First-principles data

cubic elemental silver (Fm-3m), (111) coherent twin boundary
functional: DFT (r2SCAN)
remark: rough
normal displacement across the fault (positive for expansion): 0.01 angstrom

the reaction CH3N(CH2)NH2* → CH3NCH2* + NH2* on Mo(110)
functional: harmonic transition-state theory on RPBE//rev-vdW-DF2
log₁₀ of the forward rate constant kf (s⁻¹) at 200 °C: 10.6
log₁₀ of the forward rate constant kf (s⁻¹) at 300 °C: 11.1
log₁₀ of the forward rate constant kf (s⁻¹) at 400 °C: 11.5
log10 kb (s⁻¹ per site, unit coverages) at 300 °C: -10.6

m-HfO2(-111) with surface hydroxyls present as bridging OH (2.3 nm⁻²) and terminal OH (2.3 nm⁻²), reaction O-H* + Hf(NMe2)4 → O-Hf(NMe2)3* + HNMe2 (Hf(NMe2)4 = tetrakis(dimethylamido)hafnium), 1.31 nm² cell
functional: r2SCAN+rVV10
final-state (FS) bond length of the new Hf–O bond: 2.14 angstrom

dissociation of cyclo[C(CCH)CCHCHCHCH]* into cyclo[CCCHCHCHCH]* and CHC* on Ru(10-15)
functional: optB88-vdW//rev-vdW-DF2
remark: the same calculation in rev-vdW-DF2 missed its lab check
activation barrier relative to the adsorbed reactant: 1.33 eV

Si(100)-(2×1):I with one I on each dimer atom, etch step (*Si)2(*SiI)SiI + HI(g) → (*Si)2SiI2 + *SiHI (HI breaking the Si-Si dimer bond), 1.18 nm² cell
functional: transition-state theory on RPBE//r2SCAN+rVV10
remark: r2SCAN+rVV10 missed its lab check on barriers; a lower path may exist; includes the strain of a crowded layer
base-10 logarithm of the forward rate per unoccupied site in s⁻¹, from the gas at 1 Torr, 25 °C: -46.8
base-10 logarithm of the forward rate per unoccupied site in s⁻¹, from the gas at 1 Torr, 250 °C: -26.0
base-10 logarithm of the forward rate per unoccupied site in s⁻¹, from the gas at 1 Torr, 600 °C: -14.8

Cu(111) (clean surface), reaction [C5H7O2]* + Ta(NMe2)5 → NMe2* + [C5H7O2]Ta(NMe2)4* (Ta(NMe2)5 = pentakis(dimethylamido)tantalum) at a full inhibitor layer of acetylacetone (enol) (bound by Hacac → C5H7O2* + ½ H2; 2.7 per nm²), 1.48 nm² cell, gas at 10 Pa
functional: transition-state theory on r2SCAN+rVV10
remark: not checked against measurements; a product has no bond to the surface, and might desorb; from a constrained structure, not a true saddle; with estimated vibrations
log10(net TOF / s⁻¹) at 150 °C, without competing reactions: -11.9
log10(net TOF / s⁻¹) at 250 °C, without competing reactions: -9.9
log10(net TOF / s⁻¹) at 350 °C, without competing reactions: -8.6

tetragonal InPd5P (P4/mmm), r2SCAN structure
functional: LAK
ρ₀λ product along a (constant mean free path approximation): 34.9 ×10⁻¹⁶ Ω m²
resistivity–mean free path product for transport along c, constant-λ approximation: 22.3 ×10⁻¹⁶ Ω m²
ρλ (constant λ, from direction-averaged σ): 29.3 ×10⁻¹⁶ Ω m²

one adsorbed Co atom on an Nb(110) substrate
functional: RPBE
remark: the same calculation in r2SCAN+rVV10 missed its lab check on barriers; functionals disagree on its spin
lowest-barrier direction's hop activation energy: 0.386 eV

SiH4 adsorbate on TaSi2(10-12), Si-terminated
functional: RPBE//rev-vdW-DF2
remark: the same calculation in rev-vdW-DF2 missed its lab check; some starts fell apart, so it may be short-lived
E_ads (negative if bound): -0.19 eV

monoclinic Al7BN8 (Cm), Mo dopant on a B site, an ordered alloy
functional: hybrid DFT (HSE06)
remark: less sure for a partly filled d or f shell; the host's gap may be too narrow
trap level Et − Ev (-/0): 3.71 eV
trap depth Ec − Et (-/0): 1.34 eV

zinc- and molybdenum-codoped wurtzite AlN, with 12.5% and 4.17% of cation sites occupied, respectively, stress-free, one quasi-random Al40Zn6Mo2N48 cell, lowest unconstrained path found for polarization reversal in 48 formula units
functional: HSE06 on r2SCAN+rVV10 geometries
theoretical band gap (at the transition state): 1.5 eV

tetragonal copper dialuminide (I4/mcm), V_Cu–B complex, B next to 2 Cu and 8 Al
functional: PBEsol on rescaled r2SCAN geometries
remark: not checked against measurements
vacancy trapping energy of interstitial boron neglecting zero-point energy (positive when trapping is favorable): 0.71 eV
energy released when the vacancy captures an interstitial B atom (positive if exothermic, with r²SCAN zero-point correction): 0.76 eV

gaseous Mo(CH3O)(OH)Cl2
functional: PBE0-D3(BJ)//ωB97X-D3(BJ)
remark: the singlet is spin-contaminated, so the true gap may be twice this
singlet energy relative to the triplet: 35.2 kJ/mol

gas-phase reaction Si(OCH3)3(CH2CH2CH3) + cyclo[NHSiH2NHSiH2] → Si(OCH3)2(CH2CH2CH3)(cyclo[NSiH2NHSiH2]) + CH3OH, second reactant: a molecular model of a silazane ring of two Si; surface modeled: silicon nitride
functional: ωB97X-D3(BJ)
remark: a structure keeps a stray imaginary mode
molar reaction entropy ΔrS at T = 298 K and p = 1 bar: -8.9 J/(mol K)
zero-point vibrational energy contribution to the heat of reaction: 0.1 kJ/mol

O vacancy near the a-HfO2/monolayer-WSe2 interface, 5.0 Å into the amorphous HfO2 from interface 2, at a site bonded to 3 Hf
functional: HSE06+D3(BJ)
remark: one site in one model
total spin moment in charge state +1: 1 Bohr magnetons
shortest Hf–Hf internuclear distance across the vacancy with defect charge q = +1: 3.52 angstrom
largest atomic Hirshfeld spin population, on Hf, charge state +1: 0.24 Bohr magnetons

Ag substitutional at the Sn site of freestanding single-layer SnO
functional: r2SCAN+rVV10
remark: such values missed their lab check
trap level Et − Ev (0/+): 0.00 eV
trap depth Ec − Et (0/+): 3.41 eV
position of the +1/0 defect transition level relative to E_vac: -5.85 eV
trap level Et − Ev (-/0): 0.73 eV
trap depth Ec − Et (-/0): 2.69 eV
position of the 0/-1 defect transition level relative to E_vac: -5.12 eV